aniline inhibitor adsorbed on uncovered Co(0001), molecular adsorption, coverage 1.19 nm⁻² by rev-vdW-DF2 (remark: the same calculation in r2SCAN+rVV10 missed its lab check) → adsorption energy (negative if bound) -1.86 eV
HfCl4 adsorbed on fluorinated MgO(111), with 13.1 bridging F per nm², molecular adsorption, coverage 1.09 nm⁻² by rev-vdW-DF2//r2SCAN+rVV10 (remark: not checked against measurements) → adsorption energy (negative if bound) -0.30 eV
WF$_{6}$ adsorption on fluorinated bixbyite Y$_{2}$O$_{3}$(111), bridging F coverage 3.1 nm⁻², molecular adsorption, coverage 0.52 nm⁻² by ωB97M-V//r2SCAN+rVV10 (remark: not checked against measurements) → adsorption energy (negative if bound) -2.83 eV
Cl adatom on Ru(0001) by RPBE//rev-vdW-DF2 (remark: the same calculation in rev-vdW-DF2 missed its lab check) → adsorption energy E$_{ads}$ (negative = bound) -3.39 eV, E$_{f}$ (vs. HCl(g), H$_{2}$(g)) -1.19 eV
MoF$_{5}$ adsorbate on the Si termination of hexagonal MoSi$_{2}$(10$\bar{1}$1) by r2SCAN+rVV10//rev-vdW-DF2 (remark: the same calculation in rev-vdW-DF2 missed its lab check; the surface itself rearranges) → adsorption energy E$_{ads}$ (negative = bound) -2.96 eV, formation energy w.r.t. Mo(s) + HF(g) + H$_{2}$(g) -3.81 eV
SiCl$_{4}$ on the bare platinum (111) surface, molecular adsorption, coverage 0.94 nm⁻² by RPA@PBEsol//r2SCAN+rVV10 (remark: not checked against measurements; partly dissociated, with a bond stretched by over 18%; at best metastable, as a reacted form is lower in r2SCAN+rVV10) → adsorption energy (negative if bound) -0.57 eV
HCl on the Si(100)-(2×1):Br surface, one Br on every dimer atom, molecular adsorption, coverage 0.85 nm⁻² by HSE06-D3//r2SCAN+rVV10 (remark: not checked against measurements) → adsorption energy (negative if bound) -0.19 eV
SiH$_{4}$ adsorbed on the clean IrO$_{2}$(110) surface, molecular adsorption, coverage 0.83 nm⁻² by r2SCAN+rVV10 (remark: this method missed its lab check; the thin slab distorts; at best metastable, as a reacted form is lower in r2SCAN+rVV10) → adsorption energy (negative if bound) -1.64 eV
SiH$_{4}$ adsorption on GaN(0001) with F coverage of three quarters relative to the top Ga atoms, molecular adsorption, coverage 0.95 nm⁻² by RPBE-D3//r2SCAN+rVV10 (remark: not checked against measurements; the slab has an unscreened polarization field; at best metastable, as a reacted form is lower in r2SCAN+rVV10; a bond of the surface opens) → adsorption energy (negative if bound) -0.59 eV
ZnMe2 adsorbed on a free monolayer of MoS2, molecular adsorption, coverage 0.72 nm⁻² by rev-vdW-DF2//r2SCAN+rVV10 (remark: not checked against measurements) → adsorption energy (negative if bound) -0.31 eV
H$_{2}$O adsorbed on the clean GaSb(110) surface, molecular adsorption, coverage 0.63 nm⁻² by r2SCAN+rVV10 (remark: this method missed its lab check) → adsorption energy (negative if bound) -0.83 eV
SiH2(NEt2)2 adsorbed on amorphous Si3N4 with 4.3 NH2 and 4.3 NH per nm², molecular adsorption, coverage 0.43 nm⁻² by r2SCAN+rVV10 (remark: not checked against measurements; one small patch, and a learned potential made the glass; the surface is metastable, as it has a lower form) → adsorption energy (negative if bound) -0.90 eV
cyclo[CH2CH2CH2CH2CH2] adsorbed on Si-terminated ZrSi2(021) (axes c < a < b) by RPBE//rev-vdW-DF2 (remark: the same calculation in rev-vdW-DF2 missed its lab check) → adsorption energy E$_{ads}$ (negative = bound) 0.25 eV, E$_{f}$ (vs. CH$_{4}$(g), H$_{2}$(g)) 4.35 eV
AlI$_{3}$/α-cristobalite SiO$_{2}$(101), single-silanol density 4.9 nm⁻², molecular adsorption, coverage 0.61 nm⁻² by RPBE-D3//r2SCAN+rVV10 (remark: the same calculation in r2SCAN+rVV10 missed its lab check; counts from the monomer, though the vapour can be largely dimers) → adsorption energy (negative if bound) -1.37 eV
GaMe3 adsorbed on bare β-Ga2O3(010), molecular adsorption, coverage 0.73 nm⁻² by r2SCAN+rVV10 (remark: not checked against measurements; the surface is metastable, as it has a lower form; at best metastable, as a reacted form is lower in r2SCAN+rVV10) → adsorption energy (negative if bound) -1.53 eV
CH$_{3}$OH(ads) on Mo(110) by RPBE//rev-vdW-DF2 (remark: the same calculation in rev-vdW-DF2 missed its lab check) → adsorption energy E$_{ads}$ (negative = bound) -0.27 eV, energy of formation from CH$_{4}$(g), H$_{2}$O(g) and H$_{2}$(g) 1.01 eV
AlF adsorbed on the Al/Ir-terminated IrAl(110) surface by rev-vdW-DF2 (remark: this method missed its lab check) → adsorption energy E$_{ads}$ (negative = bound) -3.17 eV, formation energy w.r.t. Al(s) + HF(g) + H$_{2}$(g) -3.12 eV
NH$_{2}$ adsorbed on the clean GaAs(110) surface, molecular adsorption, coverage 0.74 nm⁻² by HSE06-D3//r2SCAN+rVV10 (remark: the same calculation in r2SCAN+rVV10 missed its lab check) → adsorption energy (negative if bound) -1.82 eV
RuCpEt(CO)2 adsorbed on bare W(110), molecular adsorption, coverage 0.88 nm⁻² by vdW-DF2 (remark: the same calculation in r2SCAN+rVV10 missed its lab check) → adsorption energy (negative if bound) -1.74 eV
Bi(OtBu)3 adsorbed on bare Cu(111), molecular adsorption, coverage 0.67 nm⁻² by rev-vdW-DF2 (remark: the same calculation in r2SCAN+rVV10 missed its lab check) → adsorption energy (negative if bound) -2.14 eV
BuNH2 adsorbed on TiN(111), with a full layer of NH in the places of the next N, coverage 1.08 per nm², intact by rev-vdW-DF2 (remark: not checked against measurements; an idealized termination) → adsorption energy (negative if bound) -0.49 eV
HCOOH adsorbed on Rh(111) precovered with 6.0 CO per nm², 1.01 nm² cell by RPBE//rev-vdW-DF2 (remark: the same calculation in rev-vdW-DF2 missed its lab check on clean surfaces) → adsorption energy E$_{ads}$ (negative = bound) -0.21 eV
aniline adsorbed on bare Ti(0001), coverage 0.84 per nm², intact by vdW-DF2 (remark: the same calculation in r2SCAN+rVV10 missed its lab check) → adsorption energy (negative if bound) -1.91 eV
CH$_{3}$CHCHC(CH$_{3}$)O adsorbed on the Co/Si-terminated CoSi$_{2}$(110) surface by optB88-vdW//rev-vdW-DF2 (remark: the same calculation in rev-vdW-DF2 missed its lab check) → adsorption energy E$_{ads}$ (negative = bound) -2.19 eV, energy of formation from CH$_{4}$(g), H$_{2}$O(g) and H$_{2}$(g) 3.12 eV
ScCl3 adsorbed on Al/Sc-terminated Al3Sc(111) precovered with 10.3 H per nm², 1.16 nm² cell by optB88-vdW//rev-vdW-DF2 (remark: the same calculation in rev-vdW-DF2 missed its lab check on clean surfaces) → adsorption energy E$_{ads}$ (negative = bound) -2.65 eV, change in adsorption energy relative to the clean surface (positive = weaker binding) 0.41 eV
RuCp2 adsorbed on Al-terminated RuAl(100) by r2SCAN+rVV10//rev-vdW-DF2 (remark: the same calculation in rev-vdW-DF2 missed its lab check) → adsorption energy E$_{ads}$ (negative = bound) -0.62 eV, formation energy w.r.t. Ru(s) + CH$_{4}$(g) + H$_{2}$(g) 12.75 eV
SiH2(NEt2)2 adsorbed on bare anatase TiO2(101), molecular adsorption, coverage 0.52 nm⁻² by ωB97M-V//r2SCAN+rVV10 (remark: not checked against measurements; partly dissociated, with a bond stretched by over 18%; at best metastable, as a reacted form is lower in r2SCAN+rVV10) → adsorption energy (negative if bound) -1.37 eV
EtNH2 adsorbed on fluorinated α-Al2O3(0001), with 15.3 bridging F per nm², molecular adsorption, coverage 0.73 nm⁻² by HSE06-D3//r2SCAN+rVV10 (remark: not checked against measurements) → adsorption energy (negative if bound) -0.33 eV
H2O adsorbed on AlN(0001), with OH on three in four of the top Al atoms and H2O on the rest, coverage 1.00 per nm², intact by RPBE-D3//r2SCAN+rVV10 (remark: not checked against measurements; the slab has an unscreened polarization field; the surface is metastable, as it has a lower form) → adsorption energy (negative if bound) -0.65 eV
AlCl3 on clean monoclinic HfO2(-111), adsorbed as the whole molecule, 0.76 per square nanometre by r2SCAN+rVV10 (remark: not checked against measurements; counts from the monomer, though the vapour can be largely dimers) → adsorption energy (negative if bound) -3.60 eV
SiClI$_{3}$ adsorbed on CsCl-type RuSi(110) with Ru/Si termination by r2SCAN+rVV10//rev-vdW-DF2 (remark: the same calculation in rev-vdW-DF2 missed its lab check; some starts fell apart, so it may be short-lived) → adsorption energy E$_{ads}$ (negative = bound) -1.30 eV, formation energy referenced to gas-phase HCl, SiH$_{4}$, HI and H$_{2}$ -4.16 eV
SiCl3OCH(CH2N(CH3)2)(CH3) adsorbed on Si-terminated NiSi2(111) by optB88-vdW//rev-vdW-DF2 (remark: the same calculation in rev-vdW-DF2 missed its lab check) → adsorption energy E$_{ads}$ (negative = bound) -1.27 eV, formation energy (against CH4(g), NH3(g), H2O(g), SiH4(g), HCl(g) and H2(g)) -0.30 eV